1. Cd$_{7}$S$_{5}$SeTe (R3m, No. 160), 6 GPa: TM density of states within about 0.4 eV of the Fermi level 0.095 states/eV per atom
2. C6H7IO3 (P1): HSE06+D3 density 2.239 g/cm³, mean distance to the nearest neighbour 1.209 Å, lattice constant a 5.796 Å, lattice constant c 6.197 Å, mean distance from the I site to its first shell of neighbours 2.126 Å